Calculated properties

[Ga(NH2OH)3(H2O)3]3+ (solvent: water), octahedral, singlet, ligand bound by 3 O on N, protonated at amine N ×3; ligand, in any protonation state: hydroxylamine by B3LYP-D4/C-PCM with no outer waters -> bond length from Ga to the ligand's O on N 1.961 Å, shortest gallium–water bond length 2.034 Å, length of the longest gallium–water bond 2.043 Å